First-principles data

| crystal | space group | system | method | remark | highest-frequency Γ mode without LO–TO splitting [1/cm] |
|---|---|---|---|---|---|
| Lu$_4$S$_4$TeSe | C2/m | - | HSE06 hybrid DFT | without LO-TO splitting | 330 |
| AuFeI4 | I-4 | - | r2SCAN meta-GGA | not the ground state; without LO-TO splitting | 225 |
| Mg$_2$ScPd$_2$ | C2/m | - | r2SCAN meta-GGA | without LO-TO splitting | 280 |
| Cr$_2$Co | Fd$\bar{3}$m | -1.5% (111) biaxial strain, out-of-plane dimension fixed | r2SCAN meta-GGA | without LO-TO splitting | 335 |
| Ga2NP | R3m | -1.5% biaxial strain in the (0001) plane | r2SCAN meta-GGA | without LO-TO splitting | 644 |
| L12 TiIr$_3$ | Pm$\bar{3}$m | (001) plane strained biaxially by +2% | DFT-LDA | without LO-TO splitting | 214 |
| VPd$_2$Al | Fm$\bar{3}$m | - | r2SCAN meta-GGA | not the ground state; without LO-TO splitting | 260 |
| ScBiO$_3$ | Cc | (001) plane strained biaxially by -3% | DFT (PBEsol) | without LO-TO splitting | 672 |
| ZrTiIr | Imma | - | PET-OMAD-S (machine-learned potential) | without LO-TO splitting | 330 |
| TiPt$_2$Se$_5$Te | Cm | same cell size and shape as ZrPt$_2$Se$_5$Te | rVV10 | without LO-TO splitting | 276 |
| 1T-TiS$_2$ | - | +2% [11$\bar{2}$0] uniaxial strain, lateral dimensions fixed | HSE06+D3(BJ) | without LO-TO splitting | 405 |
| HfNbSe4 | P2/m | - | HSE06+D3(BJ) | without LO-TO splitting | 291 |